formula; system; functional; remark; result
a Si dangling bond (backed by three N) with added F near the interface of Si3N4 on the polar faces of Al0.25Ga0.75N; 1.0 Å into the amorphous Si3N4 from interface 2, the N face, (000-1), of Al0.25Ga0.75N against Si3N4; HISS; "one site in one model; the site was built around H, so may be tight; a lower structure may be missing; not checked against measurements"; "energy gain on capture of a free F atom (positive if bound) without change of the charge state 0 6.77 eV; energy released on binding a free F atom when EF lies at the top of the Al0.25Ga0.75N valence band 4.88 eV; fluorine binding energy referenced to the isolated atom (Fermi energy at the center of the Al0.25Ga0.75N bandgap, positive if favorable) 5.49 eV; F binding energy relative to the gas-phase atom (positive when bound, electron chemical potential at the Al0.25Ga0.75N CBM) 6.19 eV"
oxygen-vacancy–fluorine complex near the interface of m-HfO2(001) grown on a-SiO2; distance to interface 1 = 1.5 Å, in m-HfO2; HSE06; "one site in one model; a lower state of another sort isn't counted; not checked against measurements"; "binding energy (positive if bound) relative to a free F atom (Fermi level at the VBM of monoclinic HfO2) 3.88 eV; binding energy (positive if bound) relative to a free F atom (Fermi level at mid-gap of monoclinic HfO2) 6.72 eV"